Simulation summary

[sX-LDA] Ga3Al2P4As (space group R3m): calculated smallest direct gap = 2.066 eV
[DD-RSH-CAM+SOC] sphalerite-type cadmium(II) telluride, uniaxially strained by +1.6% along [110]: calculated smallest direct gap = 1.446 eV; vs lab value: unstrained CdTe (cubic, F-43m): band gap 1.44 eV (direct)